Simulation summary

We ran DFT-LDA on hexagonal Pt2Si (+2.25% shear strain between [1-100] and [0001]) and found that its DOS within ~0.2 eV of EF is 0.213 states/eV per atom.